DFT results

Formula  Case  Functional  Remark  Core-level O 1s binding-energy shift (relative to O bonded to C in gaseous EtCOOH, after adding the adsorbate-free surface's work function) [eV]
bare NiSi(010), in the setting Pnma, whose b is the shortest axis  O atom (bonded to C, and to Si of the surface) of intact adsorbed EtCOOH, coverage 0.89 per nm²  RPBE ΔSCF on r2SCAN+rVV10 geometries  not checked against measurements; the thin slab distorts; the surface is metastable, as it has a lower form; at best metastable, as a reacted form is lower; a bond of the surface opens  -2.07